Calculated properties

Ga(CH3)3 on the clean W (110) face, coverage 0.88 per nm², intact | r²SCAN+rVV10 (remark: at best metastable, as a reacted form is lower in r2SCAN+rVV10) | minimum Ga-W distance between adsorbate Ga and surface W 2.73 Å | minimum C-W distance between adsorbate C and surface W 2.38 Å | minimum H-W distance between adsorbate H and surface W 2.11 Å | largest Δr(Ga–C) upon adsorption 0.160 Å | largest Δr(C–H) upon adsorption 0.040 Å